Simulation summary

alpha-P₄S₄ | r2SCAN+rVV10 | heat of formation: -0.16 eV/atom [experiment: P4S4 (phase not stated): formation enthalpy = -170.5 kJ/mol (298 K)]
monoclinic Hf₂Nb₃Si₄ (P2₁/c) | r2SCAN meta-GGA | modulus of elasticity in shear: 117 GPa | Young's modulus: 290 GPa
BaSi(PO4)2 (C2/m) | an estimate of Ce³⁺'s light (r2SCAN+U ΔSCF and a learned potential's force constants) | estimated ΔE_Stokes(Ce³⁺): 0.05 eV | predicted full width at half maximum of each of the two Ce³⁺ emission sub-bands at 300 K: 96 meV
tetragonal SrInAlSe₄ (P4/nbm) | r2SCAN+rVV10 | bulk modulus K: 34 GPa